Computed values

| crystal | space group | system | functional | remark | defect formation energy of dissolved Be, chemical potentials fixed by bulk Be and bulk Al [eV] |
|---|---|---|---|---|---|
| Al1 N2 Ti1 | I4₁/amd | substitutional Be on the Al site (Be_Al), alloy with ordered site occupancies | r²SCAN | not checked against measurements | 0.88 |